Relaxed structures from a DFT study of N on B's site in BN (F-43m)

They can include metastable forms and reference structures, such as a clean host or a free molecule. Learned potentials proposed many of the starting structures, and made any amorphous part.

A periodic cell (B107N109, charge -2), relaxed in HSE06:
216
Lattice="0 10.8294 0 -10.8294 0 0 0 0 10.8294" pbc="T T T"
B -8.897 1.843 0.032
B -7.195 3.629 0
B -9.027 5.41 -0.001
B -10.825 7.232 0.003
B -7.212 7.212 0.002
B -3.608 7.215 0.006
B -8.975 9.007 0.027
B -5.401 9.018 0.003
B -1.796 9.058 0.038
B -7.174 10.828 0.002
N -9.748 0.898 0.892
N -6.296 0.904 0.912
N -2.733 0.902 0.9
N -8.057 2.738 0.924
N -4.518 2.718 0.904
N -0.903 2.686 0.884
N -9.923 4.507 0.903
N -6.309 4.526 0.904
N -2.707 4.515 0.899
N -8.121 6.315 0.905
N -4.516 6.312 0.903
N -0.899 6.318 0.902
N -9.919 8.124 0.905
N -6.308 8.112 0.908
N -2.735 8.096 0.907
N -8.076 9.911 0.919
N -4.515 9.921 0.908
N -1.008 9.825 1.005
B -7.19 1.81 1.818
B -3.606 1.796 1.795
B -0.004 1.769 1.769
B -9.014 3.612 1.803
B -5.41 3.613 1.804
B -1.8 3.595 1.789
B -7.219 5.417 1.806
B -3.606 5.413 1.801
B 0.001 5.412 1.8
B -9.03 7.221 1.806
B -5.409 7.214 1.808
B -1.809 7.221 1.806
B -7.198 9.014 1.816
B -3.607 9.019 1.811
B -0.048 9.042 1.787
B -8.975 10.802 1.823
B -5.401 10.826 1.811
B -1.796 10.791 1.771
N -8.1 0.9 2.718
N -4.514 0.903 2.715
N -0.892 0.89 2.69
N -9.918 2.689 2.686
N -6.309 2.712 2.716
N -2.705 2.704 2.701
N -8.121 4.514 2.712
N -4.513 4.514 2.705
N -0.901 4.506 2.701
N -9.927 6.313 2.71
N -6.319 6.315 2.711
N -2.711 6.312 2.709
N -8.118 8.117 2.712
N -4.517 8.115 2.715
N -0.905 8.097 2.733
N -9.919 9.925 2.705
N -6.308 9.922 2.718
N -2.735 9.923 2.734
B -9.024 1.798 3.609
B -5.412 1.807 3.61
B -1.796 1.797 3.596
B -7.222 3.61 3.613
B -3.608 3.61 3.601
B -0.001 3.599 3.601
B -9.029 5.412 3.611
B -5.416 5.415 3.609
B -1.806 5.414 3.604
B -7.222 7.217 3.613
B -3.609 7.219 3.611
B -0.009 7.217 3.613
B -9.03 9.023 3.608
B -5.409 9.021 3.615
B -1.809 9.023 3.608
B -10.825 10.827 3.597
B -7.212 10.827 3.618
B -3.608 10.824 3.614
N -9.924 0.9 4.511
N -6.321 0.903 4.512
N -2.703 0.904 4.508
N -8.127 2.707 4.512
N -4.52 2.713 4.501
N -0.901 2.705 4.505
N -9.93 4.507 4.509
N -6.323 4.515 4.511
N -2.713 4.518 4.5
N -8.126 6.315 4.515
N -4.517 6.319 4.511
N -0.904 6.319 4.511
N -9.927 8.12 4.516
N -6.319 8.119 4.515
N -2.711 8.121 4.517
N -8.121 9.924 4.515
N -4.516 9.926 4.518
N -0.899 9.928 4.512
B -9.027 0.001 5.419
B -5.416 0.003 5.405
B -1.796 0.009 5.422
B -7.229 1.805 5.417
B -3.613 1.816 5.399
B -0.003 1.802 5.427
B -9.039 3.6 5.425
B -5.42 3.614 5.408
B -1.812 3.618 5.406
B -7.228 5.413 5.416
B -3.613 5.42 5.409
B -0.012 5.42 5.41
B -9.029 7.218 5.418
B -5.416 7.221 5.415
B -1.806 7.225 5.416
B -7.219 9.023 5.413
B -3.606 9.028 5.416
B 0.001 9.029 5.418
N -8.125 0.901 6.323
N -4.53 0.908 6.288
N -0.897 0.907 6.326
N -9.936 2.7 6.327
N -6.327 2.713 6.31
N -2.737 2.723 6.279
N -8.131 4.51 6.319
N -4.525 4.524 6.305
N -0.91 4.545 6.285
N -9.93 6.321 6.322
N -6.323 6.318 6.315
N -2.713 6.33 6.311
N -8.121 8.118 6.316
N -4.513 8.124 6.315
N -0.901 8.129 6.323
N -9.923 9.926 6.322
N -6.309 9.925 6.304
N -2.707 9.931 6.314
B -7.195 0 7.2
B -3.629 0.018 7.195
B -5.413 1.815 7.203
B -1.809 1.851 7.228
B -7.231 3.609 7.22
B -3.614 3.626 7.204
B -0.056 3.6 7.23
B -9.039 5.405 7.229
B -5.42 5.421 7.215
B -1.812 5.424 7.211
B -7.222 7.216 7.22
B -3.608 7.229 7.22
B -0.001 7.229 7.23
B -9.014 9.026 7.217
B -5.41 9.026 7.216
B -1.8 9.041 7.234
B -10.827 0.007 7.252
B -9.05 1.797 7.256
N -1 2.813 8.016
N -6.299 0.908 8.105
N -2.782 0.916 8.057
N -8.122 2.701 8.128
N -4.53 2.728 8.101
N -9.936 4.502 8.13
N -6.327 4.52 8.116
N -2.737 4.551 8.106
N -8.127 6.317 8.123
N -4.52 6.329 8.117
N -0.901 6.324 8.124
N -9.918 8.143 8.141
N -6.309 8.113 8.117
N -2.705 8.128 8.125
N -8.057 9.906 8.091
N -4.518 9.926 8.111
N -0.903 9.946 8.143
N -9.887 0.837 8.17
B -5.401 0.003 9.017
B -1.86 0.067 9.014
B -7.183 1.812 9.017
B -3.625 1.827 9.002
B -9.05 3.573 9.033
B -5.413 3.627 9.015
B -1.809 3.602 8.978
B -7.229 5.413 9.024
B -3.613 5.43 9.014
B -0.003 5.403 9.028
B -9.024 7.221 9.032
B -5.412 7.219 9.023
B -1.796 7.233 9.033
B -7.19 9.012 9.019
B -3.606 9.034 9.033
B -8.897 10.797 8.986
B -0.004 9.06 9.06
B -10.63 1.335 9.494
N -1.202 1.097 9.732
N -8.026 0.909 9.921
N -4.52 0.91 9.92
N -6.299 2.725 9.922
N -2.782 2.772 9.913
N -8.125 4.507 9.929
N -4.53 4.542 9.921
N -0.897 4.503 9.922
N -9.924 6.318 9.929
N -6.321 6.317 9.926
N -2.703 6.322 9.926
N -8.1 8.111 9.93
N -4.514 8.114 9.926
N -0.892 8.14 9.939
N -9.748 9.938 9.931
N -6.296 9.917 9.926
N -2.733 9.929 9.927
N -9.887 2.66 9.993
N -10.275 0.27 10.559
B -3.606 0.003 10.827
B -5.401 1.813 10.826
B -1.86 1.815 10.763
B -10.827 3.577 10.822
B -3.629 3.635 10.812
B -5.416 5.425 10.827
B -1.796 5.408 10.821

A periodic cell (B107N109, charge -1, net moment 1 μB), relaxed in HSE06:
216
Lattice="0 10.8294 0 -10.8294 0 0 0 0 10.8294" pbc="T T T"
B -7.224 0.001 0.001
B -9.034 1.785 0.049
B -5.421 1.808 0.003
B -1.83 1.824 0.03
B -7.216 3.615 0.01
B -3.615 3.613 0.003
B -0.001 3.601 0.007
B -9.026 5.414 0.001
B -5.413 5.411 0.001
B -1.805 5.414 0
N -6.315 0.906 0.907
N -2.732 0.914 0.914
N -8.094 2.735 0.911
N -4.518 2.714 0.907
N -0.904 2.711 0.91
N -9.927 4.513 0.906
N -6.312 4.521 0.906
N -2.708 4.514 0.905
N -8.122 6.318 0.902
N -4.516 6.312 0.903
N -0.904 6.318 0.902
N -9.93 8.138 0.889
N -6.316 8.118 0.902
N -2.734 8.104 0.898
N -8.112 9.932 0.9
N -4.522 9.926 0.905
N -1.012 9.939 0.902
N -9.83 1.004 1.005
B -9.034 0.048 1.786
B -5.421 0.003 1.807
B -1.83 0.03 1.823
B -10.781 1.797 1.797
B -7.218 1.814 1.814
B -3.621 1.813 1.813
B -9.017 3.613 1.813
B -5.416 3.616 1.809
B -1.799 3.61 1.809
B -7.22 5.419 1.807
B -3.609 5.415 1.805
B 0 5.416 1.804
B -9.028 7.231 1.797
B -5.417 7.22 1.804
B -1.81 7.222 1.796
B -7.224 9.035 1.799
B -3.619 9.022 1.803
B -10.818 9.059 1.781
N -8.094 0.911 2.736
N -4.518 0.907 2.714
N -0.904 0.91 2.712
N -9.921 2.738 2.738
N -6.31 2.716 2.716
N -2.709 2.712 2.712
N -8.118 4.522 2.714
N -4.51 4.516 2.711
N -0.902 4.518 2.712
N -9.928 6.324 2.704
N -6.317 6.321 2.708
N -2.707 6.319 2.707
N -8.124 8.127 2.703
N -4.515 8.121 2.708
N -0.907 8.141 2.688
N -9.931 9.941 2.698
N -6.316 9.929 2.711
N -2.718 9.931 2.711
B -7.216 0.01 3.615
B -3.615 0.003 3.613
B -0.001 0.007 3.601
B -9.017 1.813 3.613
B -5.416 1.81 3.616
B -1.799 1.809 3.61
B -10.821 3.618 3.617
B -7.218 3.615 3.615
B -3.608 3.613 3.613
B -9.024 5.42 3.61
B -5.414 5.418 3.611
B -1.803 5.417 3.609
B -7.222 7.224 3.606
B -3.609 7.221 3.608
B 0 7.23 3.6
B -9.029 9.036 3.598
B -5.416 9.026 3.607
B -1.805 9.032 3.605
N -9.927 0.906 4.513
N -6.312 0.906 4.521
N -2.708 0.905 4.514
N -8.118 2.714 4.523
N -4.51 2.711 4.517
N -0.902 2.712 4.518
N -9.926 4.52 4.521
N -6.315 4.515 4.516
N -2.705 4.514 4.514
N -8.121 6.319 4.51
N -4.511 6.318 4.512
N -0.902 6.322 4.508
N -9.929 8.126 4.506
N -6.317 8.122 4.508
N -2.706 8.122 4.508
N -8.123 9.929 4.511
N -4.512 9.927 4.51
N -0.904 9.929 4.511
B -9.026 0.001 5.413
B -5.413 0.001 5.411
B -1.805 0 5.414
B -7.22 1.807 5.419
B -3.609 1.805 5.415
B 0 1.804 5.416
B -9.024 3.61 5.42
B -5.414 3.611 5.417
B -1.803 3.609 5.417
B -10.827 5.415 5.415
B -7.219 5.415 5.415
B -3.607 5.415 5.415
B -9.025 7.219 5.409
B -5.414 7.219 5.411
B -1.803 7.221 5.412
B -7.22 9.024 5.407
B -3.608 9.024 5.411
B 0 9.026 5.412
N -8.123 0.902 6.318
N -4.516 0.902 6.312
N -0.904 0.902 6.318
N -9.928 2.704 6.324
N -6.317 2.708 6.321
N -2.707 2.707 6.319
N -8.121 4.51 6.32
N -4.511 4.512 6.318
N -0.902 4.508 6.322
N -9.926 6.31 6.31
N -6.315 6.314 6.314
N -2.705 6.315 6.315
N -8.118 8.116 6.306
N -4.51 8.118 6.311
N -0.903 8.119 6.312
N -9.926 9.925 6.316
N -6.31 9.924 6.303
N -2.711 9.925 6.312
B -9.028 1.797 7.231
B -5.417 1.804 7.22
B -1.81 1.797 7.222
B -7.222 3.606 7.224
B -3.609 3.608 7.221
B 0 3.6 7.23
B -9.025 5.409 7.219
B -5.414 5.411 7.219
B -1.803 5.412 7.221
B -10.823 7.212 7.212
B -7.219 7.214 7.214
B -3.607 7.217 7.217
B -9.017 9.017 7.212
B -5.416 9.02 7.21
B -1.801 9.025 7.218
B -7.209 10.823 7.207
B -3.622 10.827 7.209
B -0.003 10.824 7.226
N -9.93 0.888 8.139
N -6.316 0.902 8.119
N -2.734 0.898 8.104
N -8.125 2.703 8.128
N -4.515 2.708 8.122
N -0.907 2.688 8.14
N -9.929 4.506 8.126
N -6.317 4.508 8.122
N -2.706 4.508 8.123
N -8.118 6.306 8.116
N -4.51 6.311 8.119
N -0.903 6.312 8.119
N -9.923 8.093 8.093
N -6.31 8.111 8.111
N -2.71 8.119 8.119
N -8.086 9.92 8.087
N -4.523 9.922 8.111
N -0.906 9.927 8.113
B -7.224 1.799 9.035
B -3.619 1.803 9.022
B -9.029 3.599 9.036
B -5.417 3.607 9.026
B -1.805 3.605 9.031
B -7.22 5.407 9.024
B -3.608 5.411 9.024
B 0 5.413 9.026
B -9.017 7.212 9.016
B -5.416 7.21 9.02
B -1.801 7.218 9.024
B -10.801 9.028 9.028
B -7.209 9.013 9.013
B -3.632 9.017 9.017
B -8.992 10.804 9.025
B -5.421 10.827 9.02
B -1.849 10.813 9.008
B -10.818 1.781 9.059
N -9.74 9.789 9.79
N -8.112 0.899 9.932
N -4.522 0.905 9.926
N -1.014 0.903 9.939
N -9.931 2.697 9.941
N -6.316 2.71 9.929
N -2.718 2.711 9.931
N -8.123 4.51 9.929
N -4.512 4.51 9.927
N -0.904 4.511 9.929
N -9.926 6.315 9.925
N -6.31 6.303 9.925
N -2.711 6.312 9.925
N -8.086 8.087 9.92
N -4.523 8.111 9.922
N -0.906 8.113 9.928
N -6.314 9.922 9.922
N -2.761 9.916 9.916
N -0.496 10.533 10.532
B -7.209 7.207 10.823
B -3.622 7.209 10.827
B -0.003 7.226 10.824
B -8.992 9.025 10.804
B -5.421 9.021 10.827
B -1.849 9.009 10.813
B -3.632 10.828 10.827

A periodic cell (B107N109, charge +2), relaxed in HSE06:
216
Lattice="0 10.8294 0 -10.8294 0 0 0 0 10.8294" pbc="T T T"
B -7.208 0 0
B -3.622 0 0
N 0 0 0
B -5.415 1.807 0
B -1.824 1.824 0.042
B -3.612 3.612 0.006
B 0 3.622 0
B -9.023 5.415 0
B -5.415 5.415 0
B -1.807 5.415 0
B -7.218 7.218 0.006
B 0 7.208 0
B -9.005 9.005 0.042
B -5.415 9.023 0
N -9.963 0.867 0.867
N -6.319 0.901 0.901
N -2.709 0.906 0.907
N -8.137 2.693 0.898
N -4.513 2.707 0.904
N -0.907 2.709 0.907
N -9.929 4.511 0.901
N -6.32 4.509 0.902
N -2.707 4.513 0.904
N -8.122 6.316 0.904
N -4.509 6.32 0.902
N -0.901 6.319 0.901
N -9.923 8.121 0.907
N -6.316 8.122 0.904
N -2.693 8.136 0.898
N -8.121 9.923 0.907
N -4.511 9.928 0.901
N -0.867 9.962 0.867
B -5.415 0 1.807
B -1.824 0.042 1.824
B -7.219 1.802 1.802
B -3.623 1.816 1.816
B -0.042 1.824 1.824
B -9.028 3.61 1.802
B -5.418 3.612 1.806
B -1.816 3.623 1.816
B -7.218 5.412 1.806
B -3.612 5.418 1.806
B 0 5.415 1.807
B -9.014 7.206 1.816
B -5.412 7.218 1.806
B -1.802 7.219 1.802
B -10.787 9.005 1.824
B -7.206 9.014 1.816
B -3.61 9.028 1.802
B -9.005 10.787 1.824
N -8.137 0.897 2.693
N -4.513 0.903 2.707
N -0.907 0.906 2.709
N -9.932 2.693 2.693
N -6.323 2.704 2.704
N -2.711 2.711 2.711
N -8.126 4.507 2.704
N -4.513 4.513 2.707
N -0.904 4.513 2.707
N -9.926 6.316 2.707
N -6.316 6.316 2.707
N -2.704 6.322 2.704
N -8.119 8.119 2.711
N -4.507 8.125 2.704
N -0.898 8.136 2.693
N -9.923 9.923 2.709
N -6.316 9.926 2.707
N -2.693 9.932 2.693
B -3.612 0.007 3.612
B 0 0 3.622
B -9.028 1.802 3.61
B -5.418 1.806 3.612
B -1.816 1.816 3.623
B -7.22 3.609 3.609
B -3.615 3.615 3.615
B -0.006 3.612 3.612
B -9.023 5.412 3.612
B -5.415 5.415 3.611
B -1.806 5.418 3.612
B -10.823 7.218 3.612
B -7.215 7.215 3.615
B -3.609 7.22 3.609
B -9.014 9.014 3.623
B -5.412 9.023 3.612
B -1.802 9.028 3.61
B -7.218 10.823 3.612
N -9.929 0.901 4.511
N -6.32 0.901 4.509
N -2.707 0.903 4.513
N -8.126 2.704 4.507
N -4.513 2.707 4.513
N -0.904 2.707 4.513
N -9.928 4.509 4.509
N -6.318 4.511 4.511
N -2.707 4.513 4.513
N -8.123 6.316 4.513
N -4.511 6.318 4.511
N -0.902 6.32 4.509
N -9.926 8.122 4.513
N -6.316 8.122 4.513
N -2.704 8.125 4.507
N -8.122 9.926 4.513
N -4.509 9.928 4.509
N -0.901 9.928 4.511
B -9.022 0 5.415
B -5.415 0 5.415
B -1.807 0 5.415
B -7.218 1.807 5.412
B -3.612 1.806 5.418
B 0 1.807 5.415
B -9.023 3.612 5.412
B -5.415 3.611 5.415
B -1.806 3.612 5.418
B -7.218 5.415 5.415
B -3.611 5.415 5.415
B 0 5.415 5.415
B -9.023 7.218 5.418
B -5.415 7.218 5.415
B -1.806 7.218 5.412
B -7.218 9.023 5.418
B -3.612 9.023 5.412
B 0 9.023 5.415
N -8.122 0.903 6.316
N -4.509 0.901 6.32
N -0.901 0.901 6.319
N -9.926 2.707 6.316
N -6.316 2.707 6.316
N -2.704 2.704 6.323
N -8.123 4.513 6.316
N -4.511 4.511 6.318
N -0.902 4.509 6.32
N -9.928 6.32 6.32
N -6.318 6.318 6.318
N -2.707 6.316 6.316
N -8.126 8.126 6.323
N -4.513 8.122 6.316
N -0.904 8.122 6.316
N -9.929 9.928 6.319
N -6.32 9.928 6.32
N -2.707 9.926 6.316
B -7.217 0.007 7.217
B 0 0 7.208
B -9.013 1.816 7.206
B -5.412 1.807 7.218
B -1.802 1.802 7.219
B -10.823 3.612 7.217
B -7.215 3.615 7.215
B -3.609 3.609 7.22
B -9.023 5.418 7.218
B -5.415 5.415 7.218
B -1.806 5.412 7.218
B -7.22 7.221 7.22
B -3.615 7.215 7.215
B -0.006 7.218 7.218
B -9.028 9.028 7.219
B -5.418 9.023 7.218
B -1.816 9.014 7.206
B -3.612 10.823 7.218
N -9.923 0.907 8.121
N -6.316 0.903 8.122
N -2.693 0.897 8.137
N -8.119 2.711 8.119
N -4.507 2.704 8.126
N -0.898 2.693 8.137
N -9.926 4.513 8.122
N -6.316 4.513 8.123
N -2.704 4.507 8.126
N -8.126 6.322 8.126
N -4.513 6.316 8.123
N -0.904 6.316 8.122
N -9.932 8.137 8.137
N -6.323 8.125 8.126
N -2.711 8.119 8.119
N -8.137 9.932 8.137
N -4.513 9.926 8.122
N -0.907 9.923 8.121
B -9.005 0.043 9.005
B -5.415 0 9.022
B -10.787 1.824 9.005
B -7.206 1.816 9.013
B -3.61 1.802 9.028
B -9.013 3.623 9.013
B -5.412 3.612 9.023
B -1.802 3.61 9.028
B -7.218 5.418 9.023
B -3.612 5.412 9.023
B 0 5.415 9.022
B -9.028 7.219 9.028
B -5.418 7.218 9.023
B -1.816 7.206 9.014
B -7.219 9.028 9.028
B -3.623 9.014 9.014
B -0.042 9.005 9.005
B -1.824 10.787 9.005
N -8.121 0.907 9.923
N -4.511 0.901 9.929
N -9.923 2.709 9.923
N -6.316 2.707 9.926
N -2.693 2.693 9.932
N -8.122 4.513 9.926
N -4.509 4.509 9.928
N -0.901 4.511 9.929
N -9.929 6.319 9.929
N -6.32 6.32 9.928
N -2.707 6.316 9.926
N -8.137 8.137 9.932
N -4.513 8.122 9.926
N -0.907 8.121 9.923
N -6.319 9.928 9.929
N -2.709 9.923 9.923
N -0.867 0.867 9.963
N -9.963 9.963 9.963
B -9.005 1.824 10.787
B -7.217 3.612 10.823
B -3.612 7.218 10.823
B -1.824 9.005 10.787

A periodic cell (B107N109, charge +2), relaxed in HSE06:
216
Lattice="0 10.8294 0 -10.8294 0 0 0 0 10.8294" pbc="T T T"
B -1.825 1.823 0.04
B -3.613 3.611 0.004
B -7.218 7.216 0.004
B -9.006 9.004 0.04
N -9.963 0.866 0.865
N -6.32 0.9 0.899
N -2.709 0.905 0.904
N -8.137 2.692 0.895
N -4.514 2.706 0.901
N -0.907 2.707 0.904
N -9.929 4.509 0.899
N -6.321 4.508 0.899
N -2.708 4.512 0.901
N -8.123 6.315 0.901
N -4.51 6.319 0.899
N -0.902 6.318 0.899
N -9.924 8.12 0.904
N -6.317 8.121 0.901
N -2.694 8.135 0.896
N -8.122 9.922 0.904
N -4.511 9.927 0.899
N -0.868 9.961 0.865
B -5.415 -0.001 1.805
B -1.825 0.041 1.822
B -7.22 1.801 1.799
B -3.624 1.815 1.814
B -0.043 1.823 1.822
B -9.028 3.609 1.799
B -5.418 3.61 1.804
B -1.816 3.622 1.814
B -7.219 5.411 1.804
B -3.612 5.417 1.804
B -0.001 5.414 1.805
B -9.014 7.205 1.814
B -5.412 7.217 1.804
B -1.802 7.218 1.8
B -10.788 9.004 1.822
B -7.207 9.013 1.814
B -3.611 9.027 1.8
B -9.006 10.786 1.822
N -8.137 0.896 2.691
N -4.514 0.902 2.705
N -0.907 0.905 2.707
N -9.933 2.692 2.691
N -6.323 2.703 2.702
N -2.711 2.709 2.709
N -8.126 4.506 2.702
N -4.514 4.512 2.705
N -0.904 4.512 2.705
N -9.927 6.315 2.705
N -6.317 6.315 2.705
N -2.705 6.321 2.702
N -8.12 8.118 2.709
N -4.508 8.124 2.702
N -0.898 8.135 2.691
N -9.924 9.922 2.707
N -6.317 9.925 2.705
N -2.694 9.931 2.691
B -3.613 0.005 3.61
B -9.028 1.801 3.608
B -5.418 1.805 3.609
B -1.817 1.815 3.621
B -7.221 3.608 3.607
B -3.615 3.614 3.613
B -0.007 3.611 3.61
B -9.024 5.411 3.609
B -5.415 5.414 3.609
B -1.807 5.417 3.609
B -10.824 7.216 3.61
B -7.215 7.214 3.613
B -3.61 7.219 3.607
B -9.014 9.013 3.621
B -5.412 9.022 3.609
B -1.802 9.027 3.608
B -7.218 10.822 3.61
B -0.001 10.828 3.62
N -9.929 0.9 4.509
N -6.321 0.9 4.507
N -2.708 0.902 4.511
N -8.126 2.703 4.505
N -4.514 2.706 4.511
N -0.904 2.706 4.511
N -9.929 4.508 4.507
N -6.319 4.51 4.509
N -2.708 4.512 4.511
N -8.123 6.315 4.511
N -4.512 6.317 4.509
N -0.902 6.319 4.507
N -9.927 8.121 4.511
N -6.317 8.121 4.511
N -2.705 8.124 4.505
N -8.123 9.925 4.511
N -4.51 9.927 4.507
N -0.902 9.927 4.509
B -9.023 -0.001 5.412
B -5.415 -0.001 5.412
B -1.808 -0.001 5.413
B -7.218 1.805 5.409
B -3.612 1.805 5.416
B -0.001 1.806 5.412
B -9.024 3.611 5.409
B -5.415 3.61 5.412
B -1.807 3.61 5.415
B -7.219 5.414 5.412
B -3.612 5.414 5.413
B 0 5.414 5.412
B -9.024 7.217 5.415
B -5.415 7.217 5.413
B -1.807 7.217 5.41
B -7.219 9.022 5.415
B -3.612 9.022 5.41
B -0.001 9.021 5.413
N -8.123 0.902 6.314
N -4.51 0.9 6.318
N -0.902 0.9 6.317
N -9.927 2.706 6.314
N -6.317 2.706 6.314
N -2.705 2.703 6.32
N -8.123 4.512 6.314
N -4.512 4.51 6.316
N -0.902 4.508 6.318
N -9.929 6.319 6.318
N -6.319 6.317 6.316
N -2.708 6.315 6.314
N -8.126 8.124 6.32
N -4.514 8.121 6.314
N -0.904 8.121 6.314
N -9.929 9.927 6.317
N -6.321 9.927 6.318
N -2.708 9.925 6.314
B -7.218 0.006 7.215
B -0.001 -0.001 7.205
B -9.014 1.815 7.204
B -5.412 1.805 7.216
B -1.802 1.801 7.217
B -10.824 3.611 7.215
B -7.215 3.614 7.212
B -3.61 3.608 7.218
B -9.024 5.417 7.216
B -5.415 5.414 7.216
B -1.807 5.411 7.216
B -7.221 7.219 7.218
B -3.615 7.214 7.212
B -0.007 7.216 7.215
B -9.028 9.027 7.217
B -5.418 9.022 7.216
B -1.816 9.013 7.204
B -3.613 10.822 7.215
N -9.924 0.905 8.119
N -6.317 0.902 8.12
N -2.694 0.896 8.135
N -8.12 2.71 8.117
N -4.508 2.703 8.123
N -0.898 2.692 8.135
N -9.927 4.512 8.12
N -6.317 4.512 8.12
N -2.705 4.506 8.123
N -8.126 6.321 8.123
N -4.514 6.315 8.12
N -0.904 6.315 8.12
N -9.933 8.136 8.135
N -6.323 8.124 8.123
N -2.711 8.118 8.117
N -8.137 9.931 8.135
N -4.514 9.925 8.12
N -0.907 9.922 8.119
B -9.006 0.041 9.003
B -5.415 -0.001 9.02
B -10.788 1.823 9.003
B -7.207 1.815 9.011
B -3.611 1.801 9.026
B -9.014 3.622 9.011
B -5.412 3.611 9.021
B -1.802 3.609 9.026
B -7.219 5.417 9.021
B -3.612 5.411 9.021
B -0.001 5.414 9.02
B -9.028 7.218 9.026
B -5.418 7.217 9.021
B -1.817 7.205 9.011
B -7.22 9.027 9.026
B -3.624 9.013 9.011
B -0.043 9.004 9.003
B -1.825 10.786 9.003
N -8.121 0.905 9.921
N -4.511 0.9 9.926
N -9.924 2.708 9.921
N -6.317 2.706 9.924
N -2.694 2.692 9.93
N -8.123 4.512 9.924
N -4.51 4.508 9.926
N -0.902 4.509 9.926
N -9.929 6.318 9.926
N -6.321 6.319 9.926
N -2.708 6.315 9.924
N -8.137 8.135 9.93
N -4.514 8.121 9.924
N -0.907 8.12 9.921
N -6.32 9.927 9.926
N -2.71 9.922 9.921
N -0.867 0.866 9.96
N -9.963 9.962 9.96
B -7.208 -0.001 10.827
B -9.006 1.823 10.785
B -5.415 1.806 10.827
B -7.218 3.611 10.821
B -0.001 3.621 10.827
B -9.023 5.414 10.827
B -5.415 5.414 10.827
B -1.808 5.414 10.827
B -3.613 7.216 10.821
B -0.001 7.207 10.827
B -5.415 9.021 10.827
B -1.825 9.004 10.785
B -3.622 10.828 10.827
N -0.001 10.828 10.827
